HfO<sub>2</sub>(-111) (monoclinic, hydroxylated, 2.3 terminal OH + 2.3 bridging OH + 2.3 H<sub>2</sub>O per nm²), Cl atom (bonded to Hf of the surface; accepting an H bond from O; Cl-surface Hf 2.60 Å) of reacted Si2Cl6 (split into Cl4Si2 (on O) and 2 × Cl (on Hf)), coverage 0.76 per nm² / r2SCAN ΔSCF on r2SCAN+rVV10 geometries (remark: not checked against measurements; other products may be lower) / Cl 2p3/2 BE shift (reference: Cl attached to Si in Si<sub>2</sub>Cl<sub>6</sub> vapor): -3.30 eV / initial-state contribution to the Cl 2p3/2 core-level shift relative to Cl bonded to Si in gas-phase Si<sub>2</sub>Cl<sub>6</sub>: -1.77 eV / electronic relaxation part of the chlorine 2p3/2 XPS shift, referenced to Cl attached to Si in Si<sub>2</sub>Cl<sub>6</sub> vapour: -1.53 eV